DFT results

* CsK2Bi2Ta3O12 in R-3m: DFT (r2SCAN) density 5.92 g/cm³, energy above competing phases 105 meV/atom, cohesive energy 5.64 eV/atom
* orthorhombic rubidium thallium palladium iodide RbTlPdI4 in No. 47: vdW-DF-cx density 5.18 g/cm³, energy above competing phases 35 meV/atom
* SmNi4Sb2 in I4/mcm: DFT (r2SCAN) density 9.23 g/cm³, energy above competing phases 43 meV/atom, states at Fermi level 0.56 per eV per atom
* rhombohedral Bi8Sc7Ir(BO3)16 in No. 148: DFT (r2SCAN) density 5.70 g/cm³, energy above competing phases 9 meV/atom, cohesive energy 6.14 eV/atom
* hexagonal La-Ir-Hg compound LaIr4Hg in No. 186, non-spin-polarized: DFT (r2SCAN) density 16.92 g/cm³, cohesive energy 5.78 eV/atom, states at Fermi level 0.576 per eV per atom
* monoclinic OsGe2 (osmium digermanide) in No. 12: DFT-LDA density 12.20 g/cm³, energy above competing phases -37 meV/atom, states at Fermi level 0.16 per eV per atom; vs experiment: density 11.9 g/cm³ (monoclinic, X-ray density)
* tetragonal copper magnesium gallium telluride CuMg2GaTe4 in No. 121: r²SCAN+rVV10 density 4.78 g/cm³, energy above competing phases 41 meV/atom, cohesive energy 3.24 eV/atom
* tetragonal yttrium cobalt boride Y2Co14B in No. 136: DFT (r2SCAN) density 7.95 g/cm³, energy above competing phases 13 meV/atom, cohesive energy 4.86 eV/atom, states at Fermi level 0.84 per eV per atom
* LiAg3O4 in Pm-3n: DFT (r2SCAN) density 6.59 g/cm³, cohesive energy 3.19 eV/atom, states at Fermi level 0.368 per eV per atom
* BiSbO2S in Pnma: r²SCAN+D4 density 6.53 g/cm³, energy above competing phases 106 meV/atom
* monoclinic NaSr4Y(BO3)4 in No. 10: hybrid DFT (HSE06) density 4.21 g/cm³, energy above competing phases 29 meV/atom
* hexagonal yttrium platinum boride YPt4B in No. 191: DFT (r2SCAN) density 15.11 g/cm³, energy above competing phases 59 meV/atom, cohesive energy 6.33 eV/atom, states at Fermi level 0.31 per eV per atom
* hexagonal CdTe (cadmium telluride) in No. 181: r²SCAN+rVV10 density 6.45 g/cm³, energy above competing phases 74 meV/atom, cohesive energy 2.34 eV/atom; vs experiment: CdTe (F-43m): density 5.86 g/cm³ (300 K); CdTe (ZnS type, F-43m): cohesive energy 99 kcal/mol (atomization enthalpy at 298 K, thermochemical cycle)
* Th2C in R-3m: r²SCAN+rVV10 density 10.71 g/cm³, cohesive energy 7.07 eV/atom, states at Fermi level 0.752 per eV per atom
* ottemannite tin sesquisulfide in No. 62: r²SCAN+rVV10 density 4.66 g/cm³, energy above competing phases -2 meV/atom, cohesive energy 3.73 eV/atom; vs experiment: density 4.87 g/cm³ (ottemannite, synthetic)
* rhombohedral Sb2Se2S in No. 166: HSE06+D3 density 5.87 g/cm³, energy above competing phases 29 meV/atom
* hexagonal titanium tin nitride Ti3SnN2 in No. 194: DFT (r2SCAN) density 6.37 g/cm³, energy above competing phases 33 meV/atom, cohesive energy 5.88 eV/atom, states at Fermi level 0.60 per eV per atom
* La3YS6 in C2/m: DFT (r2SCAN) density 3.90 g/cm³, energy above competing phases 129 meV/atom, cohesive energy 5.73 eV/atom
* orthorhombic Li-Sr-Co-Al compound Li7SrCo10Al12 in No. 38: DFT (r2SCAN) density 3.87 g/cm³, energy above competing phases 58 meV/atom, cohesive energy 3.78 eV/atom, states at Fermi level 0.35 per eV per atom
* cubic Rb2Ge2O3 in No. 199: DFT (r2SCAN) density 4.25 g/cm³, energy above competing phases 54 meV/atom, cohesive energy 4.11 eV/atom
* trigonal praseodymium rhodium mercury boride PrRh4Hg2B2 in No. 162: DFT (r2SCAN) density 11.03 g/cm³, states at Fermi level 0.339 per eV per atom
* tetragonal Ni5Zn2B2As in No. 127: DFT (r2SCAN) density 8.17 g/cm³, energy above competing phases 100 meV/atom, cohesive energy 4.34 eV/atom, states at Fermi level 0.47 per eV per atom
* monoclinic SrLa23V7BO48 in No. 6: hybrid DFT (HSE06) density 5.81 g/cm³, energy above competing phases 66 meV/atom
* triclinic Lu-Pt-Cu-Be compound Lu6Pt14Cu7Be in No. 2: DFT (r2SCAN) density 16.12 g/cm³, energy above competing phases 47 meV/atom, cohesive energy 5.72 eV/atom, states at Fermi level 0.13 per eV per atom
* Li4UO5 in I4/m: r²SCAN+rVV10 density 5.86 g/cm³, energy above competing phases -33 meV/atom, cohesive energy 5.41 eV/atom
* triclinic Ca15Ag16Zn(PO4)16 in No. 1: DFT (r2SCAN) density 4.73 g/cm³, energy above competing phases 24 meV/atom, cohesive energy 5.15 eV/atom
* chalcopyrite MgSiAs2 in I-42d: DFT (r2SCAN) density 3.59 g/cm³, energy above competing phases -21 meV/atom, cohesive energy 3.45 eV/atom
* tetragonal tantalum tungsten germanide Ta4WGe3 in No. 140: DFT (r2SCAN) density 14.47 g/cm³, energy above competing phases 20 meV/atom, cohesive energy 6.74 eV/atom, states at Fermi level 0.48 per eV per atom
* monoclinic strontium tin selenide SrSnSe2 in No. 14: r²SCAN+rVV10 density 5.14 g/cm³, energy above competing phases 9 meV/atom, cohesive energy 4.11 eV/atom
* Pd2PTe3 in P-3m1: DFT (r2SCAN) density 7.43 g/cm³, energy above competing phases 185 meV/atom, cohesive energy 3.26 eV/atom, states at Fermi level 0.37 per eV per atom
* rhombohedral LaBi8Fe7(BO3)16 in No. 148: r²SCAN+U density 5.85 g/cm³
* rhombohedral Zr2Ta2C3N in No. 166: DFT (r2SCAN) density 10.47 g/cm³, energy above competing phases -6 meV/atom, cohesive energy 7.98 eV/atom, states at Fermi level 0.27 per eV per atom